Task: estimate the PET-MAD-S 1.6 (machine-learned potential) result for a neutral Te-site vacancy (site 2 of 2) in Tl₂Ga₂SeTe₃ [Fmm2] (32-atom cell, from the pure elements).
Answer: formation energy E_f 2.29 eV

Q: What does PBEsol give for Na₆SO₅ [P3]?
A: The B_0 is 44 GPa.

Q: What does PBE give for the (001) surface of orthorhombic PtSi [Pnma] (6.0 Å film)?
A: The mean nearest-neighbour (NN) spacing is 2.429 Å, the separation of the film's two opposite outermost atomic planes is 4.954 Å and the shortest nearest-neighbor distance is 2.407 Å.

Q: What does r2SCAN+D3(BJ) give for a neutral Te-on-Sn antisite (next to 3 S and 3 Te) in Sn2S3Te [P3m1] (24-atom cell) (remark: doubtful)?
A: The density of states N(E) averaged over approximately E_F ± 0.4 eV is 0.171 states/eV per atom.

Task: estimate the LDA result for a substitutional Sb atom in Se [P3₁21] (1 in 27) (remark: doubtful: it includes the strain energy of another functional's geometry).
Answer: substitutional energy -0.07 eV

Task: estimate the PBEsol result for the (010) surface of CoNiGeSi [Pmc21] (11.6 Å film).
Answer: surface energy γ 2.22 J m-2

Q: What does r²SCAN give for a film with its surfaces parallel to the (110) planes of AuInSn₂ (about 7 Å thick (on the ordered crystal's own axes), with Ag for the outermost In) (remark: doubtful)?
A: The density of states N(E) averaged over approximately E_F ± 0.2 eV is 0.454 states/eV per atom.

Q: What does PET-OMat-S (machine-learned potential) give for Ta₂PdS₆ [C2/m] (remark: doubtful: it includes the strain energy of another functional's geometry)?
A: The formation energy per atom is -0.84 eV per atom.